According to HSE, ordered ScP₀.₂₅As₀.₇₅ [Cmmm, orthorhombic] (+3% uniaxial strain parallel to [010]) has a mean atomic volume of 20.4 Å3/atom.
At the MACE-MPA-0 (machine-learned potential) level, Sn₂Ge₃C [P3m1, trigonal] ((10-10) plane strained biaxially by +1.2%) shows a mean atomic volume of 22.9 Å3/atom.
According to r²SCAN, AlB₂N₃ [P3m1, trigonal] (remark: doubtful: two programs disagree under PBEsol) has a lattice thermal conductivity κL along c at 300 K of 86.33 W/(m·K).
At the PET-OMat-S (machine-learned potential) level, NiGa₂Se₄ [I-4, tetragonal] shows a mean atomic volume of 24.1 Å3/atom.